Q: What does r²SCAN+rVV10 shifted to the HSE06 gap give for Cs2PdCrS4 (Fddd)?
A: The n (E ∥ a, λ = 589 nm) is 3.94, the index of refraction for b-polarized light (589 nm) is 2.35 and the refractive index n in the crystallographic c direction at λ = 589 nm is 2.77.